## ZnSeO3 (Pbca)
LDA results
energy of formation: -1.3 eV per atom
experimental value: ZnSeO3 (α): formation enthalpy = -636.8 kJ/mol (single crystal, 298.15 K, solution calorimetry)

## orthorhombic BaH2
PBE0 results
energy of formation: -0.6 eV per atom
experimental value: formation enthalpy = -40.8 kcal/mol (298 K)

## Bi7O5F11 (C2)
r²SCAN, corrected for spin-orbit coupling results
energy of formation: -2.0 eV per atom

## zircon GdVO4
r²SCAN0 results
energy of formation: -3.3 eV per atom

## KSbSe2 (P-1)
r²SCAN+D3 results
energy of formation: -0.8 eV per atom

## CaAl4O7 (C2/c)
MS2 results
energy of formation: -3.1 eV per atom
experimental value: formation enthalpy = -4025.8 kJ/mol, or -3.4771 eV/atom (298 K)

## Gd4GaSbS9 (Aea2)
revPBE+D3 results
energy of formation: -1.7 eV per atom

## Ag2GeS3 (Cmc21)
PBE0 results
energy of formation: -0.3 eV per atom
experimental value: formation enthalpy = -198 kJ/mol (298 K, EMF)